compound & space group & system & theory & remark & principal component of A(¹⁷⁷Hf) with the smallest absolute value [MHz] & ¹⁷⁷Hf principal hyperfine coupling constant (middle by magnitude) [MHz] & ¹⁷⁷Hf principal hyperfine coupling constant (largest in magnitude) [MHz] \\
\hline
monoclinic hafnia & P2_1/c & interstitial Ni atom, charge +1, spin 1/2, about Ci symmetry, nucleus: Hf with 7 O at 2.08 to 2.24 Å and 1 Ni at 2.48 Å, 2.48 Å from the atom with the most spin, mean of 2 alike & DFT-HSE06 & hardly checked against measurements for such a metal; the isotropic part lacks core polarization & -8.01 & -8.24 & -10.2 \\